Simulation summary

compound  space group  functional  result
SmAuIn  P-62m  DFT-r2SCAN  bulk modulus 90 GPa
CuIn3P2S2  P-4m2  DFT-HSE06  calculated direct band gap 1.03 eV; calculated SOC-corrected band gap 1.02 eV